Simulation summary

ScPdAs (#216)
functional: MS2
hole mass (harmonic mean over directions): 0.188 m_e

ordered InP0.4As0.6 (#8)
functional: hybrid DFT (HSE06)
lowest optical phonon at the zone centre (negative if imaginary): 53.67 cm⁻¹